First-principles data

- CoPdSi2 [P21]: DFT-r2SCAN mean distance from Pd to its 13 nearest neighbours 2.657 Å